## Ag2ZnSnTe4 [I-4]
DFT (r2SCAN) results
largest eigenvalue of κ_lat (r2SCAN, phonon BTE, T = 300 K): 1.73 W/(m K)
average lattice thermal conductivity κ_L at 300 K without isotope scattering (Boltzmann transport equation, r2SCAN): 1.73 W/(m K)
4-phonon to total scattering rate ratio for heat-carrying modes (phonon BTE, r2SCAN, 300 K): 24.9 %
r2SCAN BTE mean free path Λ_50 at 50% thermal conductivity accumulation at 300 K: 114.5 nm
lattice thermal conductivity κ_a at 300 K from r2SCAN BTE calculations: 1.73 W/(m K)
r2SCAN lattice thermal conductivity κ_L in the b direction at 300 K from the phonon Boltzmann equation: 1.73 W/(m K)

## SrY2O4 [Pnma]
DFT (r2SCAN) results
largest eigenvalue of κ_lat (r2SCAN, phonon BTE, T = 300 K): 7.17 W/(m K)

## TaRhSn [F-43m]
DFT (r2SCAN) results
largest eigenvalue of κ_lat (r2SCAN, phonon BTE, T = 300 K): 19.14 W/(m K)

## Cd2SeS [P3m1]
r2SCAN+rVV10 results
largest eigenvalue of κ_lat (r2SCAN, phonon BTE, T = 300 K): 6.53 W/(m K)

## ZnSiSb2 [I-42d]
r2SCAN+rVV10 results
largest eigenvalue of κ_lat (r2SCAN, phonon BTE, T = 300 K): 21.78 W/(m K)

## Ruddlesden-Popper Ca₃Ti₂O₇
DFT (r2SCAN) results
largest eigenvalue of κ_lat (r2SCAN, phonon BTE, T = 300 K): 3.56 W/(m K)

## CuMg2AlSe4 [I-42m]
DFT (r2SCAN) results
largest eigenvalue of κ_lat (r2SCAN, phonon BTE, T = 300 K): 5.64 W/(m K)
relative increase in r²SCAN κ_lat at T = 300 K on removing phonon-isotope scattering: 1.88 %

## MgBeSe2 [I-42d]
DFT (r2SCAN) results
largest eigenvalue of κ_lat (r2SCAN, phonon BTE, T = 300 K): 19.83 W/(m K)
relative increase in r²SCAN κ_lat at T = 300 K on removing phonon-isotope scattering: 9.9 %